Computed values

Calculations on a freestanding (111) film of cubic-phase CeO₂ (fluorite, space group Fm-3m) with a thickness of 3 cation layers (bare) with r2SCAN+rVV10 (remark: not checked against measurements) yield a cation-plane spacing d(1–2), numbered from the outermost plane, mean of top and bottom of 3.113 Å.
With optB88-vdW//r2SCAN+rVV10, we obtain for the reaction Mo(C6H6)2 → C12H11Mo* + H* (by C-H scission) at a full inhibitor layer of acetic acid (bound by AcOH → C2H3O* + O* + ½ H2; 3.9 per nm²), less one molecule per cell, on bare Mo(110) (1.54 nm² cell) (remark: not checked against measurements; a spectator ligand has slipped on or left its metal; a structure isn't fully relaxed; an unconfirmed saddle; the inhibitors move aside, over an unknown barrier) a saddle-point energy relative to the isolated reactants of -0.97 eV and a ΔETS = ETS(with inhibitor) − ETS(without inhibitor), best site on each surface of 1.66 eV.
Calculations on CO(ads) → C(ads) + O(ads) on Ru(101̄1) with r2SCAN+rVV10//rev-vdW-DF2 (remark: the same calculation in rev-vdW-DF2 missed its lab check) yield a transition-state energy relative to the adsorbed reactant of 1.50 eV and a TS energy vs. gas-phase reactant of -0.87 eV.
Calculations on zinc-doped tetragonal Hf₀.₅Zr₀.₅O₂ (space group P42/nmc) with Zn on 3.12% of its cation sites and compensating vacancies on 1.56% of its O sites (stress-free, one quasi-random Zr16Hf15ZnO63 cell) with GGA-PBEsol (remark: the same calculation in r2SCAN+rVV10 missed its lab check) yield an energy relative to the polar orthorhombic Pca2_1 phase of 31.6 meV per formula unit.
Calculations on Al₀.₇₅Sc₀.₂₅N with 8.33% cation-site In doping in the layered-hexagonal (h-BN-type) phase, layers held planar (stress-free, one quasi-random Al32Sc12In4N48 cell) with GGA-PBEsol (remark: the same calculation in HSE06 missed its lab check) yield a calculated bandgap (counting any defect levels) of 1.94 eV.
Calculations on interstitial fluorine (Fᵢ) in wurtzite GaN (charge -1) with r²SCAN yield an on-site force constant of F along the softest direction of 11.9 eV/Å², a F self-force constant in the principal direction of intermediate stiffness of 15.9 eV/Å² and a largest eigenvalue of the on-site force-constant matrix of F of 15.9 eV/Å².
With harmonic transition-state theory on rev-vdW-DF2, we obtain for the reaction Ru(CH3C(CH)C(CH2)CH3)(CO)3* → Ru(CO)3* + CH3C(CH)C(CH2)CH3* on Ru/Si-terminated CsCl-type RuSi(110) (remark: this method missed its lab check on barriers; the barrier may be too low, as DFT didn't follow the whole path) a log10(k1/s⁻¹), forward step, T = 200 °C of 8.4, a log10(k1/s⁻¹), forward step, T = 300 °C of 9.2, a log10(k1/s⁻¹), forward step, T = 400 °C of 9.8 and a log10 of the backward rate constant in site⁻¹ s⁻¹ at 300 °C and unit coverages of 5.8.
Calculations on the band of the antisymmetric Hf-N stretch of N bonded to two C and Hf (mixed with the rock of CH3 bonded to N; one mode per cell) at the reacting site after the step O-H* + Hf(NMe2)4 → O-Hf(NMe2)3* + HNMe2 on (OH + H)/Ge(100)-(2×1) with one pair on every dimer and all pairs oriented alike along the row (1.3 nm² cell) with r2SCAN+rVV10 (remark: not checked against measurements; this method's intensities are noisy on Si and Ge, and weak ones by twofold or more; the product may have lower forms) yield an out-of-plane IR intensity per cell of 0.0 km/mol.